crystal, system, functional, remark, result
a-HfO2 with a surface OH coverage of 6.7 per nm², "reaction MoCl5 → MoCl4* + Cl* at a full inhibitor layer of ethanol (bound by EtOH + OH* → C2H5O* + H2O; 5.9 per nm²), less one molecule per cell,, 1.19 nm² periodic slab model", r2SCAN+rVV10, not checked against measurements; in the adsorbed product the ligand only bridges to the surface; one patch of a glass that a learned potential made; other bonds change too, energy change of reaction from isolated reactants to adsorbed products -0.67 eV
non-crystalline SiBCN with 8 atom % H (represented by Si28B24N54C8H10), "reaction Si-C + HBr → Si-Br + H-C of one molecule with one Si-C bond, at one 1.77 Å bond picked for a low product, with the attacked Si bonded to 2 N and 1 C, and the leaving C to 1 B and 2 Si at angles of 110° and 117° to the bond", r2SCAN on r2SCAN+rVV10 geometries, the same calculation in r2SCAN+rVV10 missed its lab check on reaction energies; the glass is a bond-switching model; other bonds change too; this glass's gap and easiest reactions may be those of defects; the molecule splits at another bond first; the attacked bond doesn't fully break, "energy of reaction from the separated gas molecule and glass, negative when energetically favored -2.30 eV"
"methylated a-SiO2 slab modeling SiOCH, bearing 2.8 Si-CH3 groups and 1.4 OH groups per nm²", "reaction EtSH → SEt* + H* (by S-H scission, opening one of the surface's Si-O bonds; EtSH = ethanethiol), 1.45 nm² periodic slab model", r2SCAN+rVV10, not checked against measurements; one patch of a glass that a learned potential made; the slab may have a lower form, energy change of reaction from isolated reactants to adsorbed products -0.34 eV
CH3C* → CH2C* + H* on Ru(10-15), -, RPBE//rev-vdW-DF2, not checked against measurements, ΔE_rxn (species adsorbed separately) -0.31 eV
amorphous Ta2O5 with 4.7 OH per nm², "reaction O-H* + HfCp2Cl2 → O-Hf(C5H5)Cl2* + CpH (HfCp2Cl2 = dichlorobis(cyclopentadienyl)hafnium), 1.27 nm² cell", HSE06-D3(BJ)//r2SCAN+rVV10, not checked against measurements; one patch of a glass that a learned potential made; the slab has a lower form, "energy change of reaction from isolated reactants to adsorbed products -1.63 eV; overall reaction energy, separated reactants to separated products -0.93 eV; product desorption energy 0.69 eV"
step MoO(OH)Br2* + H* → MoOBr2* + H2O* on the Si-terminated (112) facet of the tetragonal phase of MoSi2, -, RPBE//rev-vdW-DF2, this method puts whole depositions too far uphill; the surface itself rearranges, ΔE_rxn (species adsorbed separately) 0.54 eV
the reaction CH2CCHC* → CHCCHC* + H* on Al-terminated θ-CuAl2(001), -, rev-vdW-DF2, not checked against measurements; the surface itself rearranges, ΔE_rxn (species adsorbed separately) 0.85 eV
surface reaction N(CH3)2(ads) + O(ads) → CH3NCH2(ads) + OH(ads) on W(110), -, optB88-vdW//rev-vdW-DF2, not checked against measurements, ΔE_rxn (species adsorbed separately) 0.47 eV
"Si(100)-(2×1), with one H on each dimer atom", "etch step F2(g) → F (on a further Si and a further Si) + F (on the site's own Si), with the surface's Si-Si parted (the first reaction of F2 near the Si-Si dimer bond of (*Si)2(*SiH)SiH), 1.18 nm² cell", RPBE//r2SCAN+rVV10, not checked against measurements, reaction energy ΔEr from the isolated reactants to the product -5.02 eV
the reaction NO* → N* + O* on Ni/Si-terminated NiSi(010) (axes b < a < c), -, optB88-vdW//rev-vdW-DF2, not checked against measurements, ΔE_rxn (species adsorbed separately) -3.10 eV
"amorphous WO3 with 4.1 OH per nm² (a model of tungsten's native oxide), carrying the product of O-H* + MoO2Cl2 → O-MoO2Cl* + HCl", "reaction MoO2Cl* + H2 → MoHO2* + HCl, 1.46 nm² cell", r2SCAN+rVV10, not checked against measurements; one patch of a glass that a learned potential made; the precursor's own reaction is doubtful, "energy change of reaction from isolated reactants to adsorbed products 1.06 eV; overall reaction energy, separated reactants to separated products 1.40 eV; reaction energy between isolated reactants and isolated products, surface annealed 1.20 eV; product desorption energy 0.34 eV"
conversion of the ring species cyclo[CCH(O)CHCHCHCH]* to cyclo[CCCH(O)CHCHCH]* with release of H* onto Rh(211), -, RPBE//rev-vdW-DF2, not checked against measurements, ΔE_rxn (species adsorbed separately) -0.17 eV
the reaction SiCl* → Cl* + Si* on Mo(321), -, r2SCAN+rVV10//rev-vdW-DF2, not checked against measurements, ΔE_rxn (species adsorbed separately) -1.53 eV
fluorinated (111) facet of bixbyite Y2O3 carrying 9.3 F per square nanometre, "etch step *YF3 + HCl(g) → *YF3-Cl + H (on 1 O) (HCl splitting its H-Cl bond), in-plane supercell area: 1.94 nm2", rev-vdW-DF2//r2SCAN+rVV10, "not checked against measurements; the surface has many forms, and lower ones may exist", reaction energy ΔEr from the isolated reactants to the product -1.31 eV
Cu2O(100) with 5.6 bridging OH/nm² (model of native copper oxide), "reaction O-H* + HfCp(OMe)3 → O-Hf(OMe)3* + CpH (HfCp(OMe)3 = (cyclopentadienyl)trimethoxohafnium), 1.43 nm² periodic slab model", HSE06-D3(BJ)//r2SCAN+rVV10, not checked against measurements, "energy change of reaction from isolated reactants to adsorbed products -1.32 eV; overall reaction energy, separated reactants to separated products -0.84 eV; product desorption energy 0.49 eV"
surface reaction MoO2Br2(ads) + H(ads) → MoO2Br(ads) + HBr(ads) on Mo/N-terminated β-Mo2N(001), -, r2SCAN+rVV10//rev-vdW-DF2, this method puts whole depositions too far uphill, ΔE_rxn (species adsorbed separately) 2.50 eV
I elimination from adsorbed cyclo[C(CH2CH3)(SiI3)CHCHCHCH] to adsorbed cyclo[C(CH2CH3)(SiI2)CHCHCHCH] plus adsorbed I on the Si-terminated NiSi2(111) surface, -, RPBE//rev-vdW-DF2, not checked against measurements, ΔE_rxn (species adsorbed separately) -0.84 eV
the reaction CH2CHC* + O* → CHCHC* + OH* on Ir(111), -, rev-vdW-DF2, not checked against measurements, ΔE_rxn (species adsorbed separately) 0.37 eV
clean TiN(100), "reaction Mo(cht)(CO)3 → MoC10H8O3* (in which its C bonds to the surface's N; Mo(cht)(CO)3 = tricarbonyl(cycloheptatriene)molybdenum), 1.16 nm² periodic slab model", optB88-vdW//r2SCAN+rVV10, not checked against measurements, energy change of reaction from isolated reactants to adsorbed products -1.35 eV
hydrogen loss from the Cp ligand on Al/Ni-terminated NiAl(110) (C₅H₅* → cyclo[CCHCHCHCH]* + H*), -, r2SCAN+rVV10//rev-vdW-DF2, not checked against measurements, ΔE_rxn (species adsorbed separately) 0.31 eV
"Ge(100)-(2×1), with one H on each dimer atom", "reaction Ge-H* + BCl3 → Ge-Cl* + BHCl2, 1.28 nm² cell", ωB97M-V//r2SCAN+rVV10 with a CCSD(T) cluster correction, not checked against measurements, "energy change of reaction from isolated reactants to adsorbed products -0.39 eV; overall reaction energy, separated reactants to separated products -0.07 eV; product desorption energy 0.32 eV"
reaction SiHN(CH3)2* → N(CH3)2* + SiH* on Ni-terminated δ-Ni2Si(100) (axes b < a < c), -, RPBE//rev-vdW-DF2, not checked against measurements, ΔE_rxn (species adsorbed separately) 0.52 eV
dissociation of adsorbed SiBr2 into SiBr* and Br* on Si-terminated Mo3Si(110), -, r2SCAN+rVV10//rev-vdW-DF2, not checked against measurements, ΔE_rxn (species adsorbed separately) -0.12 eV
the reaction Al(CH3CH(CH2)CH3)2(EtCp)* → Al(CH3CH(CH2)CH3)(EtCp)* + CH3CH(CH2)CH3* on Al/Co-terminated CoAl(110), -, RPBE//rev-vdW-DF2, this method puts whole depositions too far uphill; the program warned about an electronic state, ΔE_rxn (species adsorbed separately) -0.75 eV